Formula & Space group & System & Method & Remark & Specific surface energy [J m-2] \\
\hline
tetragonal ErPd2Si2(100) surface & I4/mmm & t_film = 8.2 Å & PET-OMat-S (machine-learned potential) & - & 1.40 \\
tetragonal ZrAuCu(100) surface & I4mm & t_film = 8.5 Å & LDA & doubtful: it includes the strain energy of another functional's geometry & 2.11 \\
tetragonal Mg2LaZn4(100) surface & I4/mmm & t_film = 3.5 Å & optB88-vdW & - & 1.35 \\
Y6RuSb2 & P-62m & (10-10) surface, 21.1 Å film & WC & doubtful: it includes the strain energy of another functional's geometry & 1.01 \\
hexagonal sodium diselenide (NaSe) & P6_3/mmc & (11-20) face, t_film = 9.3 Å & HISS & doubtful: it includes the strain energy of another functional's geometry & 0.35 \\
FeSi2 & P4/mmm & (110) surface, 9.5 Å film & PBEsol & - & 1.99 \\
tetragonal Mg5Y(101) surface & P4/mmm & t_film = 16.7 Å & PBEsol & - & 0.95 \\
Y2Rh2In & Immm & (010) surface, 5.8 Å film & SevenNet-l3i5 (machine-learned potential) & - & 1.21 \\
triclinic La3Ag3In(001) surface & P-1 & t_film = 14.6 Å & SevenNet-0 (machine-learned potential) & - & 0.59 \\
tetragonal Pd7ZnSb2As2(001) surface & I4/mmm & t_film = 14.9 Å & r2SCAN & doubtful: it includes the strain energy of another functional's geometry & 1.09 \\
orthorhombic PbN3Br(010) surface & Pnma & t_film = 8.4 Å & r2SCAN & - & 0.15 \\
rhombohedral MgSc2Pd4Sn(11-20) surface & R-3m & t_film = 6.8 Å & PBEsol & - & 1.31 \\